Simulation summary

Sc5B10C4 (P2/m) was studied in DFT (r2SCAN), where its formation energy equals -0.69 eV/atom.